Relaxed structures from a DFT study of P on B's site at the As core of the 30° Shockley partial in BAs (F-43m)

They can include metastable forms and reference structures, such as a clean host or a free molecule. Learned potentials proposed many of the starting structures, and made any amorphous part.

The defect in the dipole's cell (As288B287P), relaxed in r2SCAN:
576
Lattice="18.0959 -16.6167 0.8433 17.1672 16.6167 -0.6945 0 0 13.5337" pbc="T T T"
As 10.554 7.947 -0.266
B 12.528 8.634 -0.168
B 24.251 8.611 -0.209
B 14.579 3.106 -0.054
As 14.527 5.178 -0.112
As 20.394 5.175 -0.092
B 16.483 5.866 -0.09
B 22.334 5.866 -0.136
As 16.463 7.938 -0.104
As 22.297 7.927 -0.145
B 18.418 8.628 -0.099
As 12.544 10.717 -0.147
As 18.419 10.7 -0.076
B 14.519 11.398 -0.085
B 20.371 11.396 -0.094
As 18.51 2.413 -0.019
B 20.445 3.107 -0.046
As 14.567 13.472 -0.017
As 20.408 13.469 -0.042
B 16.54 14.168 0.008
As 16.672 -0.35 0.087
B 12.771 0.342 0.094
B 18.6 0.341 0.066
B 22.658 -2.409 0.224
As 10.839 -0.335 0.15
B 10.952 -2.41 0.251
As 24.712 -5.857 0.379
P 9.045 -5.2 0.402
As 26.687 -3.021 0.422
As 8.975 -2.904 0.398
As 6.899 -5.975 0.513
B 26.683 -5.133 0.471
B 5.189 -2.454 0.612
As 5.307 -0.366 0.741
B 28.706 -2.378 0.774
B 3.385 0.342 0.807
As 34.761 -0.355 0.972
B 32.848 0.351 1.019
As 3.554 2.428 1
B 5.555 3.107 1.075
As 28.851 -0.299 1.156
As 5.597 5.185 1.153
B 29.114 3.178 1.295
As 29.144 5.224 1.323
B 7.583 5.85 1.317
B 25.251 5.906 1.444
B 9.566 8.658 1.39
As 9.624 2.354 1.499
As 27.18 2.518 1.487
As 11.559 5.163 1.497
As 23.319 5.19 1.543
As 13.514 7.942 1.541
As 25.233 7.954 1.462
As 21.435 2.419 1.646
B 11.594 3.082 1.567
B 23.36 3.124 1.583
As 17.469 5.174 1.611
B 13.526 5.863 1.559
B 19.415 5.864 1.601
As 19.389 7.931 1.59
B 15.48 8.629 1.584
B 21.335 8.622 1.565
As 15.49 10.705 1.609
As 21.311 10.686 1.591
B 17.452 11.396 1.627
B 21.535 0.348 1.729
As 15.578 2.412 1.661
B 17.522 3.104 1.66
As 17.495 13.471 1.686
B 19.453 14.169 1.678
B 17.748 -13.475 1.844
As 13.758 -0.353 1.797
As 19.604 -0.349 1.761
As 25.397 -0.297 1.753
B 9.797 0.304 1.825
B 15.688 0.34 1.766
As 15.79 -14.175 1.854
As 17.8 -11.404 1.906
B 19.762 -10.713 1.923
As 19.782 -8.639 1.949
B 15.873 -7.945 1.945
As 15.861 -5.877 1.933
B 17.805 -5.183 1.921
As 11.906 -3.121 1.949
As 17.757 -3.113 1.872
B 13.841 -2.427 1.881
B 19.701 -2.421 1.87
B 13.917 -10.702 1.957
As 13.929 -8.64 1.977
B 21.747 -7.951 1.991
As 21.741 -5.873 1.973
B 11.988 -5.191 1.992
B 23.703 -5.175 2.036
As 23.669 -3.095 1.965
B 25.62 -2.36 2.022
As 25.696 -8.666 2.138
B 10.029 -8.024 2.078
As 10.109 -5.993 2.238
As 27.677 -5.858 2.208
B 8.021 -2.489 2.193
B 27.166 0.566 2.173
B 6.081 -5.226 2.265
As 6.108 -3.173 2.273
B 29.662 -5.196 2.376
As 29.703 -3.116 2.45
B 31.706 -2.443 2.526
As 2.389 -0.354 2.489
B 0.465 0.348 2.54
B 6.249 0.334 2.459
As 8.069 -0.5 2.568
As 31.898 -0.357 2.695
B 30.023 0.344 2.776
As 6.527 2.392 2.777
As 30.081 2.447 2.927
B 28.172 5.905 3.037
B 8.564 3.024 3.096
B 26.207 3.282 3.139
As 8.573 5.132 3.059
As 26.207 5.285 3.135
As 10.552 7.947 3.118
B 10.551 5.849 3.152
B 22.341 5.871 3.247
As 22.315 7.933 3.241
B 12.526 8.635 3.218
B 24.26 8.623 3.181
As 12.54 10.721 3.24
As 12.623 2.397 3.304
As 24.325 2.455 3.279
B 14.575 3.102 3.328
B 20.452 3.106 3.336
As 14.524 5.174 3.271
As 20.401 5.175 3.291
B 16.481 5.864 3.293
As 16.461 7.936 3.28
B 18.415 8.627 3.286
As 18.416 10.698 3.31
B 14.516 11.399 3.304
B 20.364 11.394 3.301
As 20.4 13.467 3.347
B 18.619 0.342 3.446
B 24.362 0.365 3.391
As 18.517 2.413 3.363
As 14.561 13.474 3.373
B 16.534 14.168 3.397
As 18.702 -14.178 3.522
B 20.679 -13.481 3.544
As 10.851 -0.37 3.545
As 16.687 -0.35 3.466
As 22.479 -0.339 3.459
B 12.777 0.326 3.48
B 14.847 -13.468 3.573
As 14.884 -11.4 3.628
As 20.735 -11.408 3.614
B 16.833 -10.708 3.608
As 16.848 -8.638 3.632
B 18.801 -7.947 3.636
As 18.79 -5.876 3.623
B 14.889 -5.184 3.626
B 20.743 -5.186 3.645
As 14.832 -3.116 3.578
As 20.698 -3.114 3.588
B 10.927 -2.45 3.648
B 16.768 -2.421 3.55
B 22.644 -2.409 3.61
B 22.712 -10.726 3.677
As 22.735 -8.643 3.699
B 12.954 -7.953 3.68
As 12.957 -5.889 3.684
As 11.018 -8.671 3.76
B 24.708 -7.955 3.796
As 24.714 -5.858 3.762
B 9.031 -5.256 3.843
As 9.026 -3.211 3.805
As 26.701 -3.035 3.799
As 7.084 -5.94 3.9
B 26.689 -5.14 3.852
B 5.177 -2.455 4.004
B 27.227 0.562 3.997
B 28.733 -2.395 4.136
As 5.255 -0.358 4.125
B 3.353 0.347 4.206
As 34.745 -0.354 4.377
As 28.983 -0.322 4.416
B 32.823 0.349 4.428
As 3.544 2.433 4.388
B 5.547 3.113 4.462
As 5.593 5.189 4.54
B 29.134 3.184 4.645
As 27.213 2.51 4.717
As 29.151 5.226 4.697
B 7.58 5.852 4.702
B 9.565 8.659 4.775
As 9.628 2.349 4.885
B 11.598 3.077 4.95
As 11.559 5.16 4.88
As 23.318 5.193 4.935
B 13.526 5.86 4.942
B 25.249 5.911 4.858
As 13.514 7.939 4.923
As 25.239 7.957 4.86
B 21.337 8.622 4.943
As 25.524 -0.283 5.012
As 15.582 2.412 5.042
As 21.431 2.42 5.038
B 17.524 3.104 5.041
B 23.354 3.127 4.975
As 17.47 5.174 4.993
B 19.417 5.865 4.982
As 19.392 7.932 4.972
B 15.479 8.626 4.967
As 15.49 10.701 4.992
As 21.332 10.684 4.966
B 17.451 11.393 5.012
B 15.701 0.34 5.144
B 21.517 0.347 5.137
As 17.493 13.466 5.07
B 19.447 14.167 5.063
As 15.784 -14.176 5.244
B 17.744 -13.476 5.233
As 13.779 -0.358 5.173
As 19.596 -0.35 5.163
B 9.834 0.298 5.239
As 17.798 -11.404 5.291
B 13.921 -10.7 5.336
B 19.761 -10.712 5.308
As 19.783 -8.637 5.332
B 15.874 -7.944 5.328
As 15.863 -5.877 5.319
B 17.806 -5.184 5.306
As 11.923 -3.138 5.326
As 17.757 -3.114 5.257
As 23.682 -3.083 5.343
B 13.85 -2.431 5.264
B 19.699 -2.421 5.256
As 13.931 -8.639 5.36
B 21.748 -7.949 5.375
As 21.744 -5.869 5.356
B 11.958 -5.207 5.373
B 23.709 -5.168 5.416
B 25.646 -2.347 5.385
As 25.694 -8.665 5.523
B 10.029 -7.997 5.461
As 10.034 -5.954 5.48
B 8.049 -2.569 5.536
As 27.673 -5.856 5.595
B 6.105 -5.246 5.61
As 6.113 -3.195 5.65
B 29.655 -5.19 5.766
As 29.69 -3.105 5.846
As 8.053 -0.556 5.829
B 6.232 0.329 5.836
B 31.686 -2.435 5.918
As 2.375 -0.355 5.876
B 0.469 0.35 5.923
As 31.801 -0.344 6.108
B 29.852 0.379 6.197
As 6.529 2.391 6.16
As 30.032 2.459 6.317
As 8.573 5.133 6.442
B 28.179 5.894 6.417
B 8.57 3.026 6.478
B 26.268 3.112 6.511
As 26.243 5.193 6.509
B 10.552 5.848 6.534
As 10.552 7.946 6.5
B 22.336 5.876 6.63
As 22.316 7.937 6.621
B 12.527 8.633 6.599
B 24.255 8.642 6.557
As 12.542 10.717 6.62
B 24.512 0.378 6.74
As 12.634 2.401 6.685
As 18.513 2.413 6.747
As 24.348 2.438 6.654
B 14.582 3.104 6.71
B 20.446 3.11 6.721
As 14.528 5.176 6.653
As 20.398 5.178 6.675
B 16.483 5.865 6.676
As 16.462 7.937 6.663
B 18.417 8.626 6.668
As 18.42 10.698 6.692
B 14.517 11.397 6.683
B 20.372 11.39 6.673
As 20.399 13.462 6.727
As 22.56 -0.339 6.82
B 12.808 0.331 6.85
B 18.605 0.341 6.833
As 14.564 13.471 6.75
B 16.534 14.168 6.776
As 18.704 -14.176 6.907
B 20.677 -13.476 6.931
B 16.768 -2.423 6.935
As 10.906 -0.377 6.92
As 16.68 -0.351 6.853
B 14.824 -13.474 6.961
As 14.875 -11.403 7.012
As 20.734 -11.404 6.999
B 16.829 -10.711 6.993
As 16.847 -8.639 7.015
B 18.802 -7.947 7.02
As 18.793 -5.874 7.006
B 14.879 -5.189 7.008
B 20.748 -5.183 7.028
As 14.834 -3.12 6.961
As 20.704 -3.109 6.969
B 10.941 -2.464 7.019
B 22.658 -2.409 6.991
B 22.711 -10.725 7.064
As 11.011 -8.673 7.127
As 22.734 -8.642 7.084
B 12.949 -7.958 7.062
As 12.942 -5.893 7.052
As 24.711 -5.856 7.147
B 24.707 -7.954 7.18
B 9.048 -5.293 7.168
B 26.682 -5.133 7.238
As 9.048 -3.267 7.161
As 26.687 -3.02 7.189
As 7.087 -5.931 7.268
B 5.174 -2.463 7.376
B 28.706 -2.377 7.541
As 5.225 -0.36 7.504
B 3.332 0.351 7.587
As 34.751 -0.354 7.74
B 32.842 0.351 7.787
As 3.543 2.433 7.773
As 28.852 -0.299 7.923
B 5.553 3.105 7.851
As 5.595 5.185 7.924
B 29.115 3.176 8.063
As 29.145 5.222 8.088
B 7.582 5.851 8.086
B 25.251 5.909 8.21
As 25.241 7.956 8.213
B 9.566 8.658 8.157
As 9.649 2.359 8.264
As 27.18 2.518 8.254
B 11.61 3.088 8.33
As 11.565 5.167 8.262
As 23.321 5.192 8.307
B 13.53 5.865 8.325
As 13.515 7.943 8.307
B 15.48 8.63 8.35
B 21.339 8.625 8.324
As 21.336 10.687 8.343
As 15.583 2.413 8.427
As 21.435 2.42 8.413
B 17.525 3.105 8.426
B 23.36 3.126 8.35
As 17.471 5.175 8.377
B 19.417 5.866 8.366
As 19.393 7.933 8.354
As 15.489 10.705 8.375
B 17.45 11.396 8.391
B 19.445 14.168 8.442
As 19.605 -0.349 8.529
As 25.397 -0.297 8.52
B 15.699 0.341 8.532
B 21.535 0.348 8.497
As 17.49 13.469 8.453
As 15.788 -14.175 8.622
B 17.745 -13.474 8.613
As 17.758 -3.113 8.64
B 13.852 -2.43 8.646
B 19.702 -2.42 8.638
As 8.074 -0.561 8.562
As 13.779 -0.357 8.561
B 9.899 0.309 8.582
As 17.798 -11.403 8.674
B 13.918 -10.703 8.725
B 19.76 -10.712 8.692
As 13.929 -8.641 8.74
As 19.782 -8.638 8.717
B 15.874 -7.945 8.712
As 15.864 -5.877 8.697
As 21.74 -5.872 8.742
B 11.96 -5.207 8.746
B 17.807 -5.183 8.689
As 11.927 -3.139 8.704
As 23.668 -3.095 8.733
B 10.03 -7.996 8.833
B 21.746 -7.95 8.76
As 10.035 -5.953 8.817
B 23.702 -5.174 8.803
B 8.069 -2.571 8.849
B 25.62 -2.36 8.789
As 25.695 -8.665 8.906
B 27.165 0.567 8.941
As 27.677 -5.858 8.975
B 6.111 -5.241 8.981
As 6.125 -3.187 9.021
B 29.662 -5.196 9.144
As 29.703 -3.116 9.218
B 6.309 0.31 9.186
B 31.704 -2.442 9.294
As 2.365 -0.355 9.263
B 0.449 0.349 9.311
As 31.897 -0.357 9.464
B 30.022 0.344 9.545
As 6.555 2.376 9.538
As 30.08 2.447 9.696
As 8.579 5.133 9.823
B 28.172 5.906 9.802
B 8.582 3.024 9.86
B 26.207 3.283 9.907
As 26.207 5.286 9.898
B 10.555 5.851 9.917
As 10.553 7.949 9.884
B 24.262 8.625 9.933
As 24.325 2.455 10.045
As 14.527 5.177 10.037
B 22.342 5.873 10.012
As 16.462 7.938 10.046
As 22.317 7.935 10
B 12.527 8.636 9.984
B 18.417 8.628 10.049
As 12.541 10.721 10.007
B 20.367 11.396 10.043
As 12.631 2.403 10.069
As 18.517 2.414 10.13
B 14.58 3.105 10.094
B 20.452 3.107 10.103
As 20.402 5.176 10.057
B 16.483 5.866 10.059
As 18.418 10.699 10.071
B 14.517 11.399 10.07
As 14.561 13.475 10.141
As 20.405 13.467 10.103
As 16.685 -0.349 10.237
As 22.478 -0.338 10.226
B 12.784 0.331 10.229
B 18.619 0.343 10.215
B 24.362 0.365 10.158
B 16.534 14.168 10.165
As 18.698 -14.177 10.291
B 14.846 -13.468 10.342
B 20.676 -13.478 10.316
As 14.832 -3.115 10.345
B 16.769 -2.42 10.321
As 10.87 -0.369 10.295
As 14.883 -11.4 10.396
As 20.733 -11.406 10.383
B 16.832 -10.708 10.377
B 22.712 -10.728 10.447
As 16.848 -8.638 10.399
B 12.956 -7.953 10.445
B 18.801 -7.946 10.404
As 12.958 -5.889 10.417
As 18.79 -5.875 10.391
B 14.89 -5.183 10.389
B 20.743 -5.185 10.413
As 20.698 -3.114 10.356
B 10.94 -2.449 10.389
B 22.644 -2.408 10.378
As 11.019 -8.669 10.495
As 22.735 -8.644 10.467
As 24.714 -5.858 10.529
B 9.037 -5.257 10.499
As 9.041 -3.212 10.521
B 24.708 -7.955 10.563
As 7.089 -5.937 10.638
B 26.688 -5.141 10.619
As 26.701 -3.035 10.566
B 5.183 -2.457 10.748
B 27.226 0.562 10.765
B 28.733 -2.395 10.903
As 5.279 -0.361 10.88
B 3.364 0.345 10.953
As 34.744 -0.355 11.149
As 28.982 -0.322 11.184
B 32.822 0.349 11.199
As 3.553 2.427 11.151
B 5.563 3.095 11.228
As 5.6 5.179 11.303
B 29.133 3.186 11.413
As 27.213 2.51 11.485
As 29.15 5.229 11.463
B 7.584 5.849 11.468
B 9.566 8.659 11.542
As 9.646 2.361 11.648
As 11.565 5.168 11.646
B 25.25 5.91 11.624
As 25.233 7.959 11.613
B 11.607 3.09 11.715
B 23.355 3.127 11.741
As 23.317 5.193 11.699
B 13.53 5.865 11.708
B 19.417 5.865 11.748
As 13.517 7.942 11.69
As 19.39 7.933 11.736
B 15.482 8.629 11.733
B 21.337 8.623 11.703
As 21.314 10.689 11.718
As 25.524 -0.283 11.779
As 15.579 2.414 11.811
As 21.431 2.42 11.805
B 17.523 3.104 11.809
As 17.47 5.175 11.76
As 15.493 10.703 11.758
B 17.455 11.395 11.775
As 17.5 13.468 11.835
B 19.457 14.168 11.824
As 8.035 -0.508 11.875
As 13.759 -0.351 11.945
As 19.594 -0.349 11.931
B 15.689 0.342 11.914
B 21.517 0.348 11.905
As 15.784 -14.176 12.013
B 17.744 -13.476 12.002
As 17.756 -3.113 12.026
B 13.845 -2.424 12.033
B 19.698 -2.421 12.024
B 9.87 0.31 11.961
As 17.798 -11.404 12.059
B 13.921 -10.699 12.104
B 19.761 -10.712 12.076
As 13.93 -8.638 12.124
As 19.783 -8.637 12.1
B 15.873 -7.943 12.096
B 21.748 -7.949 12.143
As 10.117 -5.992 12.054
As 15.86 -5.876 12.084
As 21.744 -5.869 12.124
B 11.998 -5.188 12.124
B 17.804 -5.183 12.074
As 11.911 -3.119 12.084
As 23.682 -3.084 12.11
B 10.031 -8.021 12.218
B 23.709 -5.168 12.184
B 8.035 -2.497 12.189
B 25.646 -2.348 12.152
As 25.696 -8.667 12.289
B 6.09 -5.225 12.334
As 27.674 -5.856 12.361
As 6.118 -3.17 12.401
B 29.656 -5.19 12.533
As 29.691 -3.105 12.613
As 2.401 -0.355 12.639
B 6.326 0.316 12.611
B 31.687 -2.435 12.685
B 0.485 0.348 12.689
As 31.801 -0.344 12.877
As 6.55 2.381 12.927
B 29.852 0.379 12.965
As 30.032 2.459 13.085
B 8.575 3.027 13.243
As 8.577 5.133 13.207
B 28.177 5.896 13.184
B 26.268 3.112 13.278
As 26.242 5.195 13.276
B 10.554 5.85 13.301
As 24.348 2.438 13.421
B 24.513 0.378 13.506
As 12.628 2.409 13.456
As 22.56 -0.339 13.587
As 18.71 -14.178 13.672
B 14.824 -13.474 13.728
B 20.684 -13.481 13.695
As 14.826 -3.117 13.73
As 20.705 -3.109 13.736
B 16.763 -2.422 13.703
As 14.875 -11.403 13.78
As 20.737 -11.408 13.764
B 16.828 -10.71 13.76
B 22.714 -10.729 13.826
As 16.847 -8.639 13.783
As 22.736 -8.644 13.849
B 12.952 -7.957 13.829
B 18.801 -7.947 13.787
As 12.942 -5.894 13.82
As 18.792 -5.874 13.773
B 14.878 -5.185 13.776
B 20.747 -5.183 13.795
As 11.015 -8.667 13.895
B 24.708 -7.955 13.946
